Simulation summary

* Bi₂Cl₂I₃Br (#1): LDA E_f -0.9 eV/atom
* KRbNa2S2 (P4mm): WC E_f -1.2 eV/atom
* Ti₄CN₃ (#164): r2SCAN E_f -1.6 eV/atom
* CsRbNaAlH6 (F-43m): PBEsol E_f -0.3 eV/atom
* Ta₆TiVCo₄ (#38): HSE06 E_f 0.0 eV/atom
* Cd₄SSe₂Te (#123): PBEsol E_f -0.4 eV/atom
* Pt2CuAl (Pmmm): RPA@r2SCAN E_f -0.7 eV/atom
* CsRb₂GaF₆ (#2): PBEsol E_f -2.8 eV/atom